formula	space group	theory	E_f [eV per atom]
MgNi3C	Pm-3m	r2SCAN	-0.1